Calculated properties

Crystal, Symmetry, System, Method, Remark, Result
GaInO4Zn, R3m, "Au at the In position, ordered model, charge +2, no free-carrier scattering, 1e20 defects/cm³, averaged over directions", r2SCAN + T-matrix and Boltzmann transport, "this method missed its lab check on dopants that give free carriers; the defect's scattering is probably a little low; the change in the bonds probably reaches beyond the atoms calculated; the real, disordered material conducts heat much less well", lattice thermal conductivity at 300 K with a boundary scattering length of 20 nm 5.05 W m-1 K-1; lattice thermal conductivity at 300 K with a boundary scattering length of 100 nm 8.61 W m-1 K-1; lattice thermal conductivity at 300 K with a boundary scattering length of 1000 nm 14.5 W m-1 K-1
"model SiOCH: methylated a-SiO2, 2.8 Si-CH3 nm⁻², 1.4 OH nm⁻²", -, "reaction O-H* + HfCp(NMe2)3 → O-Hf(C5H5)(NMe2)2* + HNMe2 (HfCp(NMe2)3 = (cyclopentadienyl)tris(dimethylamido)hafnium), 1.45 nm² cell", r2SCAN+rVV10, not checked against measurements; one patch of a glass that a learned potential made; the slab may have a lower form, reaction energy from the separated reactants to the adsorbed products -2.14 eV; ΔE_rxn (separated reactants → separated products) -1.51 eV; energy cost of desorbing the volatile by-product 0.63 eV